First-principles data

Compound & System & Method & Remark & Wavenumber of the imaginary mode with the remaining glass immobilised [cm-1] & d(Si–H) between the attacked and leaving atoms [Å] & r(Si_attacked–S_molecule) [Å] & Distance between the attacking molecule's sulfur and the transferring hydrogen [Å] & H···H separation (leaving atom to transferred atom) [Å] \\
\hline
amorphous SiC:H dielectric whose H atomic fraction is 42% (represented by Si$_{40}$C$_{44}$H$_{60}$) & reaction Si-H + H2S → Si-SH + H2 of one molecule with one Si-H bond, at one 1.51 Å bond picked as typical, with the attacked Si bonded to 1 H and 3 C, and the leaving H to 1 Si, at the transition state & r2SCAN+rVV10 & the glass is a bond-switching model & 459 & 2.00 & 3.06 & 1.85 & 0.85 \\